Simulation summary

Crystal; Case; Method; Remark; Surface excess stress parallel to the cell edge of length 5.06 Å (positive values indicate tension) [N/m]; Surface stress component perpendicular to the 5.06 Å axis (positive in tension) [N/m]; Shear surface stress abs(f12) (axis 1 along the 5.06 Å lattice vector) [N/m]
a free-standing (001) film of 8 cation layers cut from tetragonal (P42/nmc) Hf0.5Zr0.5O2; indexed on a 3.6 × 3.6 × 5.2 Å cell, Hf and Zr in alternate planes, with 2 H2O taken up on each face per 26 Å² cell; r2SCAN+rVV10; "not checked against measurements; it may have no barrier to the lower form; only metastable"; -1.63; -1.50; 0.56